DFT results

ωB97M-V/SMD//B3LYP-D4 with no outer waters gives the aqueous conversion of [Pb(SO4)(OH)(H2O)]⁻ (distorted trigonal pyramidal, singlet, ligand bound by 1 sulfuryl O) to [Pb(SO4)(OH)]⁻ (trigonal pyramidal, singlet, ligand bound by 2 sulfuryl O) (balanced by liquid water; ligand, in any protonation state: sulfate) (remark: not checked against measurements) a standard Gibbs energy change (ΔG°, 25 °C) of -5.4 kJ mol⁻¹.
RPBE on rescaled rev-vdW-DF2 geometries predicts that Mg in place of one Rh atom in the top plane of the stepped Rh(211) surface (remark: the same calculation in rev-vdW-DF2 missed its lab check on pure metals) has a Mg_Rh defect formation energy with chemical potentials from solid Mg and solid Rh of -1.55 eV and a ΔE_seg (this site minus the equivalent site at 4.5 Å depth) of -0.93 eV.
DFT (r2SCAN) predicts that a Zn atom (with a share of the trapped electrons; neighbours O at 1.97, 2.03 and 2.08 Å; nearest metal Zn at 2.42 Å; 1.64 Å from the defect) at an O vacancy with one H 2.4 Å away (charge -1; as H on metal; the missing O was bonded to 1 In, 1 Ga and 2 Zn; the metals nearest to the vacant site are Zn at 1.5 Å, Zn at 1.6 Å, In at 2.0 Å, Ga at 3.0 Å and Ga at 3.6 Å) in amorphous multicomponent oxide with In, Ga and Zn cations in a mole ratio of 1:1:2 (remark: not checked against measurements; a learned potential made the glass; it may ionize in a larger cell; metals trap two of the electrons, and in HSE06 such forms are almost never as stable as charge +1; includes a lasting rearrangement of the glass; without the cell's charged background, about 0.2 eV higher per unit of positive charge; with the core hole its sign may differ) has an initial-state Zn 1s core-level shift (CLS) from the mean Zn binding energy in the defect-free film of 0.38 eV and a Zn 1s binding energy shift in the initial-state approximation, relative to the same atom without the defect of 0.43 eV.
rev-vdW-DF2 gives the elementary step CH₃CH₂CH* → CH₃CH₂C* + H* on the Al/Cu-terminated η2-CuAl(001) surface, with cell axes ordered b < c < a a C-H bond length in the transition state (breaking bond) of 1.81 Å, a modulus of the imaginary harmonic frequency of the transition structure on a rigid slab of 796 1/cm, a Bader charge on the adsorbate in the transition state (net) of -1.52 e and a ZPE correction to Ea,fwd of -0.14 eV.
DFT (LDA) predicts that barium-doped HfO₂, monoclinic P21/c polymorph, 6.25% cation-site substitution, 3.12% of O sites vacant as compensation (Hf₃₀Ba₂O₆₂ SQS supercell, one configuration, matched to the polar phase's (111) plane at 0% biaxial strain, own lowest-energy orientation) (remark: not checked against measurements; the monoclinic phase is strongly distorted) has an energy relative to the polar orthorhombic Pca2_1 film of 32.9 meV per formula unit.
r²SCAN+rVV10 predicts that a free-standing (100) film of 6 cation layers cut from polar orthorhombic (Pca21) HfO2 (polar axis c, 1×2 cell, bare, doped with 2 In for Hf and 1 O vacancy per 51 Å² cell, dopants in the outermost cation layer) (remark: this method missed its lab check; the doped film is only metastable; the doped film is only metastable with the dopants in the middle; includes a rearrangement of a face with the dopants in the middle) has a ΔE_seg(In) relative to the middle of the film, < 0 if favorable of -0.715 eV per In.
ωB97M-V//ωB97X-D3(BJ) predicts that the gas-phase ligand exchange Cu(acac)2 + Si2H6 → CuH(acac) + CH3C(O)CHC(CH3)OSiH2SiH3 (acac: acetylacetonate) (remark: not checked against measurements) has a molar reaction enthalpy ΔrH at T = 298 K of 109.7 kJ mol⁻¹, a Gibbs free energy change for the reaction at 100 °C and 1 bar of 95.8 kJ mol⁻¹, a Gibbs free energy change for the reaction at 200 °C and 1 bar of 91.8 kJ mol⁻¹, a Gibbs free energy change for the reaction at 300 °C and 1 bar of 87.7 kJ mol⁻¹ and a Gibbs free energy change for the reaction at 400 °C and 1 bar of 83.6 kJ mol⁻¹.
r²SCAN on HSE06 geometries predicts that Hf on Al's site next to Mg on Al's site in wurtzite AlN [P63mc] (charge -1, spin 1/2, about Cs symmetry, nucleus: N with 4 Al at 1.87 to 1.90 Å, 3.55 Å from the atom with the most spin) (remark: in a test radical the isotropic part was over 25% off the all-electron value) has an isotropic ¹⁴N hfcc of 28.5 MHz and a nitrogen-14 anisotropic hyperfine parameter (A∥ − a)/2 of 1.67 MHz.